DFT results

Crystal, Space group, Method, Average distance from W to its 6 nearest neighbors [Å]
WMoSeTe₃, Pm, rev-vdW-DF2, 2.690